DFT results

1. Mg7 Zn1 in #225: r²SCAN crystal density 2.284 g cm⁻³, nearest-neighbor distance averaged over all atoms 3.116 Å, unit cell dimension a 8.815 Å, mean Zn-site bond distance (CN = 12) 3.116 Å
2. Heusler ZrPd₂Sn: LDA lowest zone-center optical phonon frequency (negative if imaginary) 85.92 cm⁻¹